HSE run on Ru₂Pt₂GeSi₃ [Pm, No. 6] (remark: doubtful: the step to a band edge, which was taken from another method's bands, may not hold here) finished: theoretical energy band gap = 0.0 eV
rev-vdW-DF2 run on Bi₂TeO₆ [Cmce, No. 64] finished: theoretical energy band gap = 1.3 eV
HSEsol run on In₂VPO₈ [Amm2, No. 38] finished: theoretical energy band gap = 4.5 eV
DFT-LDA run on Ti₂Mo₂SeTe₇ [P3m1, No. 156], -1.6% (0001) biaxial strain finished: theoretical energy band gap = 0.0 eV